* tetragonal YCu4P2 (space group P4_2/mnm), (001) surface, 5.6 Å thick film: PBEsol average DOS within approximately ±0.2 eV of the Fermi level 0.342 states/eV per atom
* NaCl-type PuSb, (001) surface, 15.4 Å thick film: r2SCAN average DOS within approximately ±0.2 eV of the Fermi level 1.169 states/eV per atom, spin polarization ratio near the Fermi energy 94.59 %, maximum local spin moment 5.140 μ_B